Simulation summary

I substituting for S in mercury(II) sulfide (HgS) (space group P3₂21, no. 154) (on 1 of 12 sublattice sites) was studied in PBE, where its lattice constant c equals 9.952 angstrom, its mean distance between the dopant and its 2 nearest neighbours equals 2.882 angstrom and its lattice volume change on a per-atom basis equals 2.856 %. Within PBEsol, Au substituting for Mg in MgLu₂S₄ (space group I4₁/amd, no. 141) (on 1 of 4 sublattice sites) (remark: doubtful) is found to have a lattice constant c of 10.94 angstrom. Within PBE, Ag at a substitutional site in hexagonal close-packed elemental cadmium (6.25% Ag-doped, under +2% (0001) epitaxial strain) (remark: doubtful) is found to have a lattice constant c of 5.457 angstrom and a lattice volume change on a per-atom basis of -1.853 %. Within PBEsol, C substituting for P (next to 3 Al and 1 In) in ordered In₀.₈Al₀.₂P₀.₆As₀.₄ (space group R3m, no. 160) (dopant: C, 16.7%) is found to have a lattice constant c of 50.93 angstrom, a mean distance between the dopant and its 4 nearest neighbours of 2.476 angstrom and a lattice volume change on a per-atom basis of -2.383 %. P substituting for O in t-zirconium(IV) oxide (on 1 of 16 sublattice sites) was studied in r²SCAN, where its lattice constant c equals 5.364 angstrom, its mean distance between the dopant and its 2 nearest neighbours equals 2.391 angstrom and its lattice volume change on a per-atom basis equals 8.537 %. Within r²SCAN, In substituting for Si (site 3 of 3) in Si₅C₃Ge₂ (space group I4̄m2, no. 119) (dopant: In, 20%) is found to have a lattice constant c of 26.32 angstrom, a mean distance between the dopant and its 2 nearest neighbours of 2.210 angstrom and a lattice volume change on a per-atom basis of 7.033 %. F substituting for O (next to 2 Zr) in ordered Hf₀.₅Zr₀.₅O₂ (space group P4̄m2, no. 115) (dopant: F, 25%) was studied in PBE, where its lattice constant c equals 5.893 angstrom, its mean distance between the dopant and its 2 nearest neighbours equals 2.211 angstrom and its lattice volume change on a per-atom basis equals 10.47 %. Li substituting for Ag in argentic oxide (AgO) (space group P4₂/mmc, no. 131) (dopant: Li, 25%) was studied in PBEsol, where its lattice constant c equals 5.370 angstrom, its mean distance between the dopant and its 4 nearest neighbours equals 2.025 angstrom and its lattice volume change on a per-atom basis equals -8.767 %. Pb substituting for Bi in BiTaS₄ (space group P6̄m2, no. 187) (on 1 of 4 sublattice sites) was studied in PBE+D3(BJ) (remark: doubtful), where its lattice constant c equals 12.11 angstrom and its lattice volume change on a per-atom basis equals -0.988 %. Cl substituting for O (next to 2 Ta) in ordered KTa₀.₅Nb₀.₅O₃ (space group P4/mmm, no. 123) (dopant: Cl, 8.33%) was studied in PBEsol, where its lattice constant c equals 7.952 angstrom, its mean distance between the dopant and its 2 nearest neighbours equals 2.375 angstrom and its lattice volume change on a per-atom basis equals 6.179 %. Within PBE, N substituting for O (next to 2 Ru) in LaSbRu₂O₆ (space group R3, no. 146) (dopant: N, 16.7%) is found to have a lattice constant c of 13.70 angstrom, a mean distance between the dopant and its 2 nearest neighbours of 1.811 angstrom and a lattice volume change on a per-atom basis of 3.605 %. Ge substituting for B in In₂BAs₃ (space group P3m1, no. 156) (1 in every 4, with +3% equibiaxial strain parallel to (0001) in the ordered crystal's frame) was studied in PBE (remark: doubtful: the cells may differ in a second way, such as a distortion that only some of them made, so their differences needn't come from the stated change), where its lattice constant c equals 10.06 angstrom, its mean dopant–nearest-neighbour distance equals 2.466 angstrom and its lattice volume change on a per-atom basis equals 0.651 %. Fe₃Co₂Ni (space group P4/mmm, no. 123) (ε_biaxial = -3%, strain plane (001)) was studied in PBE (remark: doubtful), where its lattice constant c equals 8.936 angstrom. Cu substituting for Be in beta-quartz beryllium difluoride (on 1 of 9 sublattice sites) was studied in r²SCAN (remark: doubtful), where its lattice constant c equals 4.856 angstrom and its lattice volume change on a per-atom basis equals -3.336 %. As measured, LiFeP (P4/nmm) has a = 3.692, c = 6.031 Å (anti-PbFCl structure). Within PBEsol, LiFeP (space group P4/nmm) (remark: doubtful) is found to have a lattice constant c of 5.824 angstrom. monoclinic caustic soda was studied in r²SCAN (remark: doubtful), where its lattice constant c equals 5.715 angstrom. Experimentally, S (S8 molecular solid, Fddd) has a density of 2.07 g/cm³ (298 K). Within PBE+D3(BJ), elemental sulfur (S) (space group P3₂21, no. 154) is found to have a lattice constant c of 4.432 angstrom, a density ρ of 2.283 g/cc, an average nearest-neighbour interatomic distance of 2.088 angstrom and an average distance between S and its 2 nearest neighbours of 2.088 angstrom. Within PBE, Ge substituting for In in InBP2 (space group P-4m2) (1 in 8) (remark: doubtful) is found to have a lattice constant c of 5.544 angstrom. Within PBE, Ga substituting for Si in SiO2 (space group R32) (1 in 9) is found to have a lattice constant c of 7.923 angstrom, a mean distance between the dopant and its 4 nearest neighbours of 1.842 angstrom and a lattice volume change on a per-atom basis of 3.545 %. Within PBE+D3(BJ), K₄SrSe₂F₂ (space group P4/mmm, no. 123) (remark: doubtful) is found to have a lattice constant c of 14.64 angstrom. As substituting for Te (next to 6 Ge) in Sc₂Ge₂Te₅ (space group P3̄m1, no. 164) (on 1 of 20 sublattice sites) was studied in rev-vdW-DF2 (remark: doubtful), where its lattice constant c equals 17.01 angstrom. In substituting for Al in ZnAl₂SnO₆ (space group P3̄m1, no. 164) (on 1 of 8 sublattice sites) was studied in PBEsol (remark: doubtful), where its lattice constant c equals 13.43 angstrom. Within PBEsol, CaPbTi₂O₆ (space group P4mm, no. 99) (remark: doubtful) is found to have a lattice constant c of 8.174 angstrom. Within PBE, cadmium hafnate (CdHfO₃) (space group R32, no. 155) (remark: doubtful) is found to have a lattice constant c of 14.79 angstrom. O substituting for N (next to 3 Mo and 3 W) in ordered W₀.₂₅Mo₀.₇₅N (space group P6̄m2, no. 187) (dopant: O, 25%) was studied in PBEsol (remark: doubtful), where its lattice constant c equals 12.90 angstrom and its lattice volume change on a per-atom basis equals 13.00 %. Pt substituting for Ni in NiSc (space group P4/mmm, no. 123) (25% Pt-doped, under +3% (001) epitaxial strain) was studied in PBEsol (remark: doubtful: the k-mesh, or the interpolation on it, may be too coarse), where its lattice constant c equals 3.111 angstrom, its mean distance between the dopant and its 14 nearest neighbours equals 2.939 angstrom and its lattice volume change on a per-atom basis equals 2.693 %. Within LDA, Bi substituting for Sn in tetragonal rutile tin(IV) oxide (+3% biaxial strain in the (001) plane, 1/8 doping) (remark: doubtful) is found to have a lattice constant c of 3.167 angstrom. P substituting for Te in ordered MoSSe₀.₅Te₀.₅ (space group P3m1, no. 156) (on 1 of 4 sublattice sites) was studied in PBE+D3(BJ) (remark: doubtful), where its lattice constant c equals 12.66 angstrom. Within r²SCAN, N substituting for O (site 6 of 7) in ordered W₀.₇₅Mo₀.₂₅O₃ (space group Cm, no. 8) (dopant: N, 4.17%) is found to have a lattice constant c of 3.902 angstrom. Within PBE, Sr2TiPbO6 (space group P4mm) (remark: doubtful) is found to have a lattice constant c of 4.432 angstrom. As measured, KO3Br (R3m) has a = 6.011, c = 8.152 Å. KO₃Br (space group R3m, no. 160) was studied in r²SCAN (remark: doubtful), where its lattice constant c equals 8.197 angstrom. Within PBE, Ca substituting for Ba in Ba₃N (space group P6₃/mcm, no. 193) (dopant: Ca, 16.7%) is found to have a lattice constant c of 6.901 angstrom, a mean distance between the dopant and its 2 nearest neighbours of 2.398 angstrom and a lattice volume change on a per-atom basis of -6.005 %.